First-principles data

According to r2SCAN, cubic V2ZnN4 (space group Fd-3m) (lattice fixed to that of ZnTa2N4) has an average nearest-neighbor distance of 2.066 angstrom and a ⟨d_NN⟩ (V site, 6-fold coordination) of 2.057 angstrom.
According to PBEsol, monoclinic TaScO4 (space group C2/c) (lattice fixed to that of LuTaO4) has an average nearest-neighbor distance of 1.965 angstrom and a ⟨d_NN⟩ (Sc site, 8-fold coordination) of 2.307 angstrom.